DFT results

bare Ta(110), ordered monolayer of the carboxylic acid C12H24O2 (R-COOH → RCOO* + ½ H2, R = undecyl)
functional: BEEF-vdW on rev-vdW-DF2 geometries
remark: not checked against measurements; a small difference, which magnifies errors; at one density or more, a carboxylate has bent over, and binds through its carbon too
differential reaction energy per molecule from 3.72 to 4.35 molecules/nm² (negative = favorable): -2.8 eV
differential reaction energy per molecule from 4.35 to 5.21 molecules/nm² (negative = favorable): -1.7 eV

monoclinic HfO2 (P21/c, monoclinic), interstitial hydrogen next to a magnesium atom occupying a hafnium lattice site, total magnetic moment 1 μB for q = -2 and 0 μB for q = -3, metastable configuration at q = -2
functional: HSE06 hybrid DFT
remark: one charge is never the lowest (negative U); the pair isn't bound at some charges; such values missed their lab check
reorganisation energy λ for q = -2, starting at the q = -3 equilibrium geometry: 1.92 eV

am-Ga2O3, O atom (bonded to 3 Ga; 2.68 Å from the defect) at interstitial H (charge -1; as H on metal; nearest metals Ga at 1.7 Å, Ga at 1.9 Å, Ga at 2.8 Å, Ga at 3.2 Å and Ga at 3.3 Å)
functional: r2SCAN meta-GGA
remark: such values missed their lab check; a learned potential made the glass; usually not the lowest form at this charge
¹⁷O QCC (C_Q): 4.70 MHz
η (EFG): 0.79

clean Cu(100), ordered monolayer of the thiol C11H25NS (R-SH → RS* + ½ H2, R = 11-aminoundecyl), grafting density 5.26 molecules/nm², 2 per simulation cell
functional: r²SCAN+rVV10 on rev-vdW-DF2 geometries
remark: this kind of calculation missed its lab check; without the metal adatoms that real thiolates bind; such changes were mostly too negative
WF shift vs. uncoated substrate: -2.51 eV

aqueous [Rh(C2O4)(H2O)4]⁺, octahedral, singlet, ligand bound by 2 carboxyl O; ligand, in any protonation state: oxalate
functional: B3LYP-D4/C-PCM with no outer waters
highest harmonic vibrational frequency: 3777 1/cm

TiAlN2 (I41/amd, tetragonal), one P atom captured by the N monovacancy
functional: r2SCAN meta-GGA
remark: not checked against measurements; the small cell strains the interstitial, raising its energy
log10 of the vacancy concentration per host atom required to trap 50% of the P at 100 °C: -85.9
log10 of the vacancy concentration per host atom required to trap 50% of the P at 400 °C: -47.6
log10 of the vacancy concentration per host atom required to trap 50% of the P at 800 °C: -29.7

NH* → H* + N* on NH-precovered Ir(211) (9.1 NH/nm²), periodic surface cell of 1.09 square nanometres
functional: rev-vdW-DF2
remark: this method missed its lab check on clean surfaces' barriers; the barrier may be too high, as the path starts above the reactants' lowest state; the layer rearranges into a higher form than its reference, and a lower one may exist
E_TS − E_IS, with the adsorbed reactant as initial state: 1.18 eV
change in transition-state energy from the clean surface, with both energies relative to the gas: 1.24 eV

reaction Rh(C2H4)2(acac)* + O* → Rh(C2H4)2* + CH3C(O)2CHC(CH3)O* on Rh(100), acac: acetylacetonate
functional: RPBE//rev-vdW-DF2
remark: this method puts whole depositions too far uphill
ΔE_rxn (species adsorbed separately): -0.30 eV

alpha-Al2O3 (R-3c, rhombohedral), magnesium atom occupying an aluminum lattice site next to a gallium atom occupying an aluminum lattice site, charge +2, spin 3/2, about C1 symmetry, nucleus: Al with 6 O at 1.83 to 2.00 Å, 2.0 Å from the atom with the most spin
functional: HSE06 hybrid DFT
remark: the isotropic part lacks core polarization
isotropic ²⁷Al HFCC: -13.3 MHz
²⁷Al anisotropic hyperfine constant b (A∥ = a + 2b): -0.04 MHz

SiH3SiH2 adsorbed on Ru/Si-terminated CsCl-type RuSi(110) precovered with 6.2 CO per nm², periodic surface cell of 0.97 square nanometres
functional: RPBE//rev-vdW-DF2
remark: the same calculation in rev-vdW-DF2 missed its lab check on clean surfaces
E_f (vs. SiH4(g), H2(g)): 0.01 eV

HfZrO4 (Pc), La on Zr's site, net spin 1 μB at charge 0 and 0 μB at charge -1
functional: r2SCAN meta-GGA
remark: the same atoms are lower as another defect; the host also self-traps holes; such energies were too low in their lab check
E_opt (vertical), hole photoionization to the valence band from charge 0: 1.33 eV

Zn_3 on clean β-Si3N4(0001), most stable configuration found, no reaction with the surface
functional: GGA-PBEsol
remark: the same calculation in r2SCAN+rVV10 missed its lab check; the surface is metastable, as it has a lower form
formation energy per atom with respect to bulk metal: -0.61 eV
per-atom atomisation energy of the adsorbed cluster into gas-phase atoms, leaving the clean slab: 2.19 eV